Simulation summary

optB86b-vdW gives a 5-layer stack of MoS2 in AbA CaC AbA CaC AcA stacking (stacking notation starts at the bottom, capitals mark anions) (remark: not checked against measurements) a difference in mean electrostatic potential at the atomic sites (layer 2 minus layer 1, counted from the bottom) of 65.6 mV, a difference in mean electrostatic potential at the atomic sites (layer 3 minus layer 2, counted from the bottom) of -56.7 mV, a difference in mean electrostatic potential at the atomic sites (layer 4 minus layer 3, counted from the bottom) of 56.3 mV and a difference in mean electrostatic potential at the atomic sites (layer 5 minus layer 4, counted from the bottom) of -7.9 mV.
rev-vdW-DF2 gives a 5-layer stack of WS2 in AbA BcB AbA BaB CbC stacking (sites lettered from the bottom, anions in capitals) (remark: not checked against measurements) a difference in mean electrostatic potential at the atomic sites (layer 2 minus layer 1, counted from the bottom) of -51.4 mV, a difference in mean electrostatic potential at the atomic sites (layer 3 minus layer 2, counted from the bottom) of 59.8 mV, a difference in mean electrostatic potential at the atomic sites (layer 4 minus layer 3, counted from the bottom) of 0.5 mV and a difference in mean electrostatic potential at the atomic sites (layer 5 minus layer 4, counted from the bottom) of 52.3 mV.
HSE06 on r2SCAN+rVV10 geometries predicts that few-layer WSe₂ (5 layers, stacking order AbA-BcB-AbA-BaB-AcA) (stacking notation starts at the bottom, capitals mark anions) (remark: not checked against measurements) has a difference in mean electrostatic potential at the atomic sites (layer 2 minus layer 1, counted from the bottom) of -35.9 mV, a difference in mean electrostatic potential at the atomic sites (layer 3 minus layer 2, counted from the bottom) of 44.3 mV, a difference in mean electrostatic potential at the atomic sites (layer 4 minus layer 3, counted from the bottom) of -0.2 mV and a difference in mean electrostatic potential at the atomic sites (layer 5 minus layer 4, counted from the bottom) of -51.4 mV.
r2SCAN+rVV10 gives a 4-layer stack of MoSe2 in AbA BcB CbC BaB stacking (sites lettered from the bottom, anions in capitals) (remark: not checked against measurements) a difference in mean electrostatic potential at the atomic sites (layer 2 minus layer 1, counted from the bottom) of -39.7 mV, a Δn_e transferred upwards from layer 1 to layer 2 of 1.40 ×10¹² cm⁻², a difference in mean electrostatic potential at the atomic sites (layer 3 minus layer 2, counted from the bottom) of -1.8 mV, a Δn_e transferred upwards from layer 2 to layer 3 of -0.02 ×10¹² cm⁻², a difference in mean electrostatic potential at the atomic sites (layer 4 minus layer 3, counted from the bottom) of -54.2 mV and a Δn_e transferred upwards from layer 3 to layer 4 of 1.56 ×10¹² cm⁻².
rev-vdW-DF2 with spin-orbit coupling gives a 4-layer stack of InSe in AbbA BccB CbbC AccA stacking (stacking notation starts at the bottom, capitals mark anions) (remark: not checked against measurements) a difference in mean electrostatic potential at the atomic sites (layer 2 minus layer 1, counted from the bottom) of 8.2 mV, a difference in mean electrostatic potential at the atomic sites (layer 3 minus layer 2, counted from the bottom) of 0.0 mV and a difference in mean electrostatic potential at the atomic sites (layer 4 minus layer 3, counted from the bottom) of -8.2 mV.
optB86b-vdW predicts that a 4-layer stack of H-MoTe2 in AbA BcB CbC BcB stacking (sites lettered from the bottom, anions in capitals) (remark: not checked against measurements) has a difference in mean electrostatic potential at the atomic sites (layer 2 minus layer 1, counted from the bottom) of -44.4 mV, a difference in mean electrostatic potential at the atomic sites (layer 3 minus layer 2, counted from the bottom) of -1.8 mV and a difference in mean electrostatic potential at the atomic sites (layer 4 minus layer 3, counted from the bottom) of -9.1 mV.
rev-vdW-DF2 predicts that a 4-layer stack of BN in Ab Ba Ab Ba stacking (sites lettered from the bottom, anions in capitals) (remark: not checked against measurements) has a difference in mean electrostatic potential at the atomic sites (layer 2 minus layer 1, counted from the bottom) of 28.6 mV, a difference in mean electrostatic potential at the atomic sites (layer 3 minus layer 2, counted from the bottom) of -0.1 mV and a difference in mean electrostatic potential at the atomic sites (layer 4 minus layer 3, counted from the bottom) of -28.6 mV.